DFT results

hybrid DFT (HSE06) predicts that orthorhombic ZnHg4S2Se3 in Imm2 has a calculated min. direct gap of 0.373 eV. HSE06+D3(BJ) gives 1T-WSe2 in P-3m1 a density of electronic states g(E) within roughly 0.2 eV on either side of the Fermi level of 0.298 states/eV per atom and an average Fermi velocity of 5.636 10⁵ m/s. OFR2 gives tetragonal CClN in P4/nmm a calculated min. direct gap of 6.072 eV. DSH predicts that Sr2PdH4 in I4/mmm has a calculated band gap Eg of 1.65 eV. r2SCAN+D3(BJ) gives monoclinic C16H6N4O4 in P21 (under 4.5 GPa) a lattice parameter a of 3.403 angstrom, a cell length b of 8.261 angstrom, a unit-cell parameter c of 19.16 angstrom, a ρ of 1.971 g/cm3, an average distance from each atom to its closest neighbor of 1.201 angstrom and a smallest first-neighbour distance of oxygen of 1.220 angstrom. optPBE-vdW gives orthorhombic ZrCoSi in Pnma a density of electronic states g(E) within roughly 0.4 eV on either side of the Fermi level of 0.744 states/eV per atom. DFT-PBEsol predicts that monoclinic CrPt5 in Pm has a lattice parameter a of 2.737 angstrom, a cell length b of 4.555 angstrom, a unit-cell parameter c of 7.199 angstrom, a ρ of 19.36 g/cm3, an average distance from each atom to its closest neighbor of 2.673 angstrom and a conventional-cell β of 100.9 °. hybrid DFT (HSE06) predicts that trigonal CsK2I3 in P-3m1 has a cell volume per atom of 50.0 Å³ per atom.